First-principles data

Formula, System, Theory, Remark, Result
decomposition of adsorbed BHN(CH3)2 to adsorbed N(CH3)2 and adsorbed BH on the Mo(321) surface, -, harmonic transition-state theory on r2SCAN+rVV10//rev-vdW-DF2, the same calculation in rev-vdW-DF2 missed its lab check on barriers, "log10(kf/s⁻¹) at 200 °C 4.5; log10(kf/s⁻¹) at 300 °C 6.1; log10(kf/s⁻¹) at 400 °C 7.2; log10(k_rev/s⁻¹) at 300 °C, per site at unit coverages 2.5"
reaction Ru(Me-amd)2(CO)2* → Ru(Me-amd)(CO)2* + Me-amd* on Ru(10-15), "Me-amd: N,N'-dimethylacetamidinate", harmonic transition-state theory on rev-vdW-DF2, this method missed its lab check on barriers, "log10(kf/s⁻¹) at 200 °C 11.5; log10(kf/s⁻¹) at 300 °C 11.8; log10(kf/s⁻¹) at 400 °C 12.0; log10(k_rev/s⁻¹) at 300 °C, per site at unit coverages -4.9; log10 of the reactive sticking probability at 300 °C 0.0"
reaction Rh(cod)(Cp)* + O* → Rh(cod)* + cyclo[CH(O)CHCHCHCH]* on Rh(111) precovered with 5.1 O per nm², "1.57 nm² cell, cod: 1,5-cyclooctadiene", harmonic transition-state theory on r2SCAN+rVV10//rev-vdW-DF2, "the same calculation in rev-vdW-DF2 missed its lab check on clean surfaces' barriers; the path may rise further; only an estimate, as no saddle converged; the slab's lower magnetic state isn't used; may be too fast, as any rise to the separated fragments isn't counted", "log10 of the forward rate coefficient in s⁻¹ per surface site at 200 °C, for unit coverages of the reactants -0.4; log10 of the forward rate coefficient in s⁻¹ per surface site at 300 °C, for unit coverages of the reactants 1.8; log10 of the forward rate coefficient in s⁻¹ per surface site at 400 °C, for unit coverages of the reactants 3.4"
the reaction Ir(CH2CHCH2)2* + H* → Ir(CH2CHCH2)* + CH3CHCH2* on Ir(211), -, harmonic transition-state theory on RPBE//rev-vdW-DF2, -, "log10 of the forward rate coefficient in s⁻¹ per surface site at 200 °C, for unit coverages of the reactants -0.1; log10 of the forward rate coefficient in s⁻¹ per surface site at 300 °C, for unit coverages of the reactants 2.2; log10 of the forward rate coefficient in s⁻¹ per surface site at 400 °C, for unit coverages of the reactants 3.8; log10(k_rev/s⁻¹) at 300 °C, per site at unit coverages 0.4"